First-principles data

YGa2N3 (Cmcm)
functional: r²SCAN
calculated E_gap: 1.20 eV

Zr4S7Se (R3m)
functional: HSEsol
calculated E_gap: 1.04 eV

In2Ga2AsSb3 (Pmm2)
functional: GGA-PBEsol
calculated E_gap: 0.00 eV

BaMgC2O6 (R-3m), +2.25% biaxial (10-10) strain at constant perpendicular cell length
functional: GGA-PBE
calculated E_gap: 4.05 eV